- Cs3KHf2O6 (P-1): r²SCAN bulk modulus 47 GPa
- Cu$_7$Ag (Pmmm): r²SCAN bulk modulus 151 GPa
- LaNiO2(O2) (P-1): r2SCAN+U bulk modulus 111 GPa
- K$_7$Ba$_5$Cu$_7$O$_{12}$ (Cm): r2SCAN+U bulk modulus 49 GPa
- Co$_2$Si (Pnma): r²SCAN bulk modulus 237 GPa
- Cu$_2$WO$_4$ (R-3): r²SCAN bulk modulus 60 GPa
- LiZrNiIn (F-43m): r²SCAN bulk modulus 112 GPa
- CrNiAl$_2$ (P4/mmm): r²SCAN bulk modulus 124 GPa
- Li$_{22}$BeCl$_{24}$ (P-42m): r²SCAN bulk modulus 25 GPa
- Co$_3$RhSn$_3$Ge$_3$Te$_6$ (R3): r²SCAN bulk modulus 85 GPa
- CdV$_2$O$_6$ (Cmce): r2SCAN+D4 bulk modulus 40 GPa
- GeSbTe (P-3m1): r2SCAN+rVV10 bulk modulus 34 GPa
- K$_2$In$_2$BiSb (C2/m): r2SCAN+rVV10 bulk modulus 24 GPa
- HgZn$_2$SbI$_3$ (Pmm2): r2SCAN+rVV10 bulk modulus 20 GPa
- Ti$_3$C$_2$Se (P6$_3$/mmc): r²SCAN bulk modulus 195 GPa
- KInSb$_4$ (Pnma): r²SCAN bulk modulus 22 GPa
- Hf$_2$Ni$_2$GaAs (I-42d): r²SCAN bulk modulus 151 GPa
- Sc$_2$Cu$_3$Al$_5$ (Cmc2$_1$): PBEsol bulk modulus 105 GPa
- Ba$_2$PdCu (P6$_3$/mmc): r2SCAN+rVV10 bulk modulus 19 GPa
- CrTiO$_2$N (Cc): PBEsol bulk modulus 230 GPa
- vacancy-ordered double perovskite Cs2SnCl6 (Fm-3m): r²SCAN bulk modulus 12 GPa
- Rb$_8$Ge$_4$Sb$_4$O$_3$S$_{13}$I$_4$ (P1): r2SCAN+rVV10 bulk modulus 14 GPa
- Ti5Pt3 (P63/mcm): r²SCAN bulk modulus 175 GPa
- LaGe (Cmcm): r²SCAN bulk modulus 67 GPa